Calculated properties

When the migration of a lattice Hf atom into a neighboring V_Hf site in HfAl in Cmcm, #63 (3.28 Å hop along (0.5, 0.17, 0.5) in fractional coordinates) is calculated with DFT-r2SCAN (remark: not checked against measurements), the saddle-point energy relative to the initial state is 1.78 eV.
We ran r²SCAN+rVV10+SOC on substitutional Sn on the S site in freestanding 2H-WS2 monolayer (remark: such values missed their lab check) and found that its ε(1+/0) − E_v is -0.03 eV, its E_c − ε(1+/0) is 1.74 eV, its CTL (+1/0) w.r.t. vacuum is -5.76 eV, its ε(0/1-) − E_v is 1.16 eV, its E_c − ε(0/1-) is 0.55 eV and its CTL (0/-1) w.r.t. vacuum is -4.56 eV.